Crystal	Space group	System	Theory	Remark	Result
monoclinic zirconium oxide	P21/c, no. 14	carbon incorporated on the oxygen sublattice adjacent to strontium incorporated on the zirconium sublattice (CO–SrZr)	DFT (r2SCAN)	C_O–Sr_Zr(+4) is lower with its parts further apart; the host may rearrange around C_O–Sr_Zr(+4); C_O–Sr_Zr(+4) may not be converged	metastable ε(4+/3+) − E_v 2.43 eV
Ca4GdO(BO3)3	Cm	neutral O vacancy, site 2a at 0.56 0 0.28, O-rich	DFT (r2SCAN)	-	formation energy 6.53 eV
CaYPd4In2	P-6m2	(0001) surface, ending in half a plane of Ca over Pd	DFT (r2SCAN)	-	outward shift δz of outer Ca atoms with respect to mid-slab -0.18 Å
diamond (carbon)	-	substitutional phosphorus dopant adjacent to a substitutional tin dopant (PC–SnC)	hybrid DFT (HSE06)	P_C–Sn_C(-1) may not be converged	metastable ε(0/−) − E_v 4.19 eV; metastable E_c − ε(0/−) 1.12 eV
Y5Fe2Te2	Cmcm	-	r2SCAN+rVV10	-	NN Fe–Fe separation 2.34 Å; Y–Fe nearest-neighbor distance 2.88 Å; Y–Te nearest-neighbor distance 3.14 Å
wurtzite gallium(III) nitride	P63mc, no. 186	lithium incorporated on the gallium sublattice adjacent to a vacant nitrogen site (LiGa–VN)	DFT (r2SCAN)	-	relative energy of the most stable configuration found at 3.23 Å separation (q = +1, closest pair set to zero) 0.99 eV; relative energy of the most stable configuration found at 3.73 Å separation (q = +1, closest pair set to zero) 1.40 eV; relative energy of the most stable configuration found at 3.74 Å separation (q = +1, closest pair set to zero) 1.45 eV; relative energy of the most stable configuration found at 4.54 Å separation (q = +1, closest pair set to zero) 1.42 eV
Li2PdO2	Immm	Li on Pd's site, in the growth that favours it most	r2SCAN with HSE06 band edges	further charges may be stable	defect formation energy with E_F halfway between the VBM and CBM -0.11 eV
orthorhombic BiMg2VO6 (bismuth magnesium vanadium oxide)	Pnma, no. 62	(301) face, top layer a half layer of O, then a half layer of O and Mg, from the bulk band edges	DFT (r2SCAN)	-	electron affinity (EA) 3.01 eV